We ran r²SCAN on V-phase AlSc2Si2 and found that its bulk modulus is 108 GPa.

When Mn2ReB in Cmcm, no. 63 is calculated with r²SCAN, the bulk modulus is 202 GPa.

We ran r²SCAN on In3AsSe6 in P-1, no. 2 and found that its bulk modulus is 20 GPa.

When Cr2PtO8 in C2/m, no. 12 is calculated with r2SCAN+rVV10, the bulk modulus is 38 GPa.

We ran r2SCAN+rVV10 on Cd12RhAs23 in P1, no. 1 and found that its bulk modulus is 48 GPa.

When Zn2Pd8Sb in C2/m, no. 12 is calculated with r²SCAN, the bulk modulus is 159 GPa.

When GaZn2AgS4 in I-4, no. 82 is calculated with r²SCAN, the bulk modulus is 75 GPa.

When Sc2CoAgSn2 in P3m1 is calculated with r2SCAN+rVV10, the bulk modulus is 85 GPa.